The band of the bend of OH bonded to Si (mixed with the Si-O stretch of OH bonded to Si; motion of the slab's own bonds; one mode per cell) at the reacting site before the step O-H* + HfCp(NMe2)3 → O-Hf(NMe2)3* + CpH on OH-terminated α-cristobalite SiO$_{2}$(101) with 4.9 single Si-OH groups per nm² (A$_{cell}$ = 1.6 nm²) was studied in rev-vdW-DF2 (remark: such values missed their lab check in r2SCAN+rVV10), where its harmonic wavenumber equals 976 cm-1.
Hydrogen in an interstitial position complexed with an oxygen interstitial in polar orthorhombic hafnium dioxide in No. 29 (charge -3, C1 symmetry, local vibrational mode: the 2nd highest of 4) was studied in PBEsol at r2SCAN's lattice, where its harmonic wavenumber (96-site cell, one k-point) equals 1234 cm-1.
The band of the bend of OH bonded to Si (one mode per cell) at the reacting site after the step O-SiH2(NEt2)* + H2O → O-SiH2(OH)* + HNEt2 (earlier: SiH2(NEt2)2 binds at O-H and loses NEt2 as HNEt2) on a-InGaZnO$_{4}$ terminated by OH at an areal density of 6.9 nm⁻² (A$_{cell}$ = 1.2 nm²) was studied in DFT-PBEsol (remark: such values missed their lab check in r2SCAN+rVV10; one small patch, and a learned potential made the glass; the product may have lower forms), where its harmonic wavenumber equals 1244 cm-1.
A gain peak (mostly the scissor of NH2 bonded to Mo and N) in the infrared difference spectrum (after less before, reacting groups only, field normal to the surface, 20 cm-1 line width) of the step N2H4 → NHNH2* + H* (N2H4 dissociates at a bond to H) on bare (110)-oriented Mo (A$_{cell}$ = 1.1 nm²) was studied in r2SCAN+rVV10 (remark: such values missed their lab check in r2SCAN+rVV10; the product may have lower forms), where its harmonic wavenumber equals 1595 cm-1.
The band of the symmetric N-C stretch of CH3 bonded to N (mixed with the bend of OH bonded to two Al; rock of CH3 bonded to N; one mode per cell) at the reacting site before the step O-H* + O-SiMe2(NMe2)* → (O)2SiMe2* + HNMe2 (earlier: SiMe2(NMe2)2 binds at O-H and loses NMe2 as HNMe2) on hydroxyl-terminated α-Al$_{2}$O$_{3}$(0001) (15.3 μ-OH/nm²) (A$_{cell}$ = 1.4 nm²) was studied in rev-vdW-DF2 (remark: such values missed their lab check in r2SCAN+rVV10), where its harmonic wavenumber equals 958 cm-1.
The band of the W-Cl stretch of Cl bonded to Rh and W (mixed with the Rh-Cl stretch of Cl bonded to Rh and W; one mode per cell) at the reacting site after the step WCl5 → WCl4* + Cl* on bare (111)-oriented Rh (A$_{cell}$ = 1.0 nm²) was studied in rev-vdW-DF2 (remark: such values missed their lab check in r2SCAN+rVV10; the product may have lower forms), where its harmonic wavenumber equals 297 cm-1.
Within DFT-PBEsol, the band of the Ge-Si stretch of Si bonded to three Cl and Ge (mixed with the symmetric Si-Cl stretch of Cl bonded to Si; skeletal bend at Si bonded to three Cl and Ge; one mode per cell) at the reacting site after the step SiCl2(g) + Cl* → SiCl3* (at a surface Ge atom next to Si) on Si(001)(2×1)-Cl (A$_{cell}$ = 2.4 nm²) (remark: the product may have lower forms) is found to have a harmonic wavenumber of 312 cm-1.
Within DFT-r2SCAN, a silicon substitutional on gallium complexed with a missing gallium atom in GaN (gallium(III) nitride) (charge -2, C1 symmetry, local vibrational mode: the 4th highest of 6 found about its light atoms, in a phonon gap) (remark: its lab check passed, but had no case like this; the defect has a further local mode, which wasn't calculated) is found to have a harmonic wavenumber of 450 cm-1, a harmonic wavenumber (³⁰Si in place of ²⁸Si at the defect's Si) of 447 cm-1 and a harmonic wavenumber (¹⁵N in place of ¹⁴N at an N 1.69 Å from the defect's Si) of 445 cm-1.